First-principles data

According to an estimate of the branch point (r2SCAN), BiGaGe7O18 (P-1) has a height of the branch point above the valence-band top of 2.61 eV.